formula	space group	system	expt.	method	result
Lu₂Sc₂SiBiTe₂	C2/m, #12	-	-	r²SCAN	formation energy -1.13 eV/atom
Rh₂Ir	P6₃/mmc, #194	-	-	r²SCAN	formation energy 0.01 eV/atom
BeO (beryllia)	P6₃mc, #186	temperature: 300, grain: 20	BeO (wurtzite, P63mc): thermal conductivity 250 W/(m K) (ceramic)	Boltzmann equation in r²SCAN	κl,avg (300 K, phonon BTE, r2SCAN) 312.80 W/mK; κ_lat along the lowest-conductivity axis (T = 300 K, BTE, r²SCAN) 257.55 W/mK; κph anisotropy ratio (max/min, 300 K, r2SCAN-BTE) 1.32; mean phonon Γ/ω at 300 K (r2SCAN BTE) 0.18 %; proportion of κL due to wave-like phonon tunnelling at 300 K (Boltzmann equation, r2SCAN) 0.18 %; r²SCAN κl,avg at T = 300 K and grain size d = 20 nm 51.1 W/mK
Fe₅CoB₂	Pmmn, #59	-	-	r²SCAN	modulus of rigidity 126 GPa; Young's modulus E 314 GPa